1. Al5CuPtAg (Cmcm, No. 63): EAM (force field) bulk modulus 102 GPa
2. Sn4PdNiRu2Ta4 (I-4, No. 82): HSE06 hybrid DFT bulk modulus 177 GPa
3. Zr2NaAsTe2 (R-3m, No. 166): GGA-PBEsol bulk modulus 57 GPa
4. Ra2CaSeO6 (Fm-3m): PET-MAD-S 1.6 (machine-learned potential) bulk modulus 111 GPa
5. ZnPt3Sb2 (Cmcm, No. 63): r2SCAN meta-GGA bulk modulus 138 GPa
6. Mn5WTi4 (P4/mmm, No. 123): GGA-PBEsol bulk modulus 194 GPa
7. Ni2AlGe3 (C2221): SevenNet-l3i5 (machine-learned potential) bulk modulus 121 GPa
8. PtTlAsO6 (P312, No. 149): GGA-PBEsol bulk modulus 146 GPa
9. Hf2Cr3Ir (P63/mmc): HSE06 hybrid DFT bulk modulus 221 GPa
10. RhKS2 (C2/m, No. 12): r2SCAN meta-GGA bulk modulus 72 GPa
11. YCaSe2 (P4/mmm, No. 123): GGA-PBEsol bulk modulus 70 GPa
12. InPtMg (F-43m, No. 216): SevenNet-l3i5 (machine-learned potential) bulk modulus 79 GPa
13. CdRb2K2P2 (R3m, No. 160): GGA-PBEsol bulk modulus 17 GPa
14. AlPd3 (Pm-3m, No. 221): EAM (force field) bulk modulus 153 GPa
15. rock-salt UN: MACE-MPA-0 (machine-learned potential) bulk modulus 203 GPa; vs lab value: bulk modulus 203 GPa
16. Nb2GeO6 (Cc, No. 9): SevenNet-0 (machine-learned potential) bulk modulus 85 GPa
17. GaZnFe4 (C2/m, No. 12): PET-OMat-S (machine-learned potential) bulk modulus 139 GPa
18. Al4Sc4GaYN10 (C2, No. 5): PET-MAD-S 1.6+D3(BJ) (machine-learned potential) bulk modulus 216 GPa
19. Cd3Zn2S3Te2 (Cm): Stillinger-Weber (force field) bulk modulus 65 GPa
20. CoRhMo2 (Pmmm, No. 47): r2SCAN meta-GGA bulk modulus 282 GPa
21. Co7Nb2 (C2/m, No. 12): r2SCAN meta-GGA (remark: doubtful) bulk modulus 198 GPa
22. Ca4Zn3Cu3Al2 (Pm): r2SCAN meta-GGA bulk modulus 62 GPa
23. Sc2Ge (P4/nmm, No. 129): GGA-PBEsol bulk modulus 83 GPa
24. Ga13C2 (R-3m, No. 166): r2SCAN meta-GGA bulk modulus 76 GPa